{"formula": "CaIrAl2", "sg": "Cmcm", "xc": "r2SCAN meta-GGA", "Ca 3d contribution to N(E_F) in states per eV per Ca atom": 0.29, "Ir 5d contribution to N(E_F) in states per eV per Ir atom": 0.35, "Al 3p contribution to N(E_F) in states per eV per Al atom": 0.41}
{"formula": "monoclinic ordered Sc3Hf0.5Zr1.5", "sg": "P21/m, No. 11", "xc": "r2SCAN meta-GGA", "Sc 3d contribution to N(E_F) in states per eV per Sc atom": 0.91, "Hf 5d contribution to N(E_F) in states per eV per Hf atom": 1.12, "Zr 4d contribution to N(E_F) in states per eV per Zr atom": 1.05}